* thermal ALD of Cu on Cu(111) from Cu(P(CH$_{3}$)$_{3}$)Cp, then O$_{2}$, doses: 10 Pa for 2 s then 100 Pa for 10 s, with 5 s purges: a mean-field microkinetic model on optB88-vdW//rev-vdW-DF2 (worse than guessing on published processes) (remark: this model missed its lab check; the growth of metal is probably false, as such processes give oxides; the precursor already loosens a ligand as it lands; the model has no sink for the precursor's carbon, so any that stays limits growth; saturation is unsure, as dense layers rebuild the surface; no growth of Cu, with solid C favoured; that may be false, as this functional puts deposition too far uphill) net Cu growth per cycle at 100 °C 0.013 atoms/nm²